Computed values

formula & symmetry & case & theory & result \\
\hline
Lu6(BO3)4(CO3)2(C2O4) & P21/c & gap: HSE06, wavelength: 420, thickness: 500 & an independent-particle absorption spectrum (r2SCAN, shifted to HSE06's gap) & calculated optical absorption edge minus bandgap 0.00 eV; refractive index n (λ = 420 nm) 1.74; birefringence (λ = 420 nm) 0.037 \\
AuSrSb & P-6m2 & - & PBE, from the Fermi surface & mean free-carrier plasma frequency ωpl 2.11 eV \\
K2Pb2S3 & I213 & - & PBEsol & calculated minimum vertical gap between the valence and conduction bands 1.63 eV \\
Al2YSi2 & P-3m1 & - & PBEsol, Reuss's bound at 300 K & Reuss-averaged bulk modulus at 300 K (PBEsol) 80 GPa \\